Calculated properties

[SevenNet-l3i5 (machine-learned potential)] Cu₄Pd₈Sc₃Y (space group Immm): transverse speed of sound in a polycrystal = 2.035 km/s, elastic Debye temperature = 270.6 K
[EAM (force field)] Ni₇Fe₂(0001) surface (space group P3̄1m), 6.0 Å slab: surface energy = 1.68 J/m²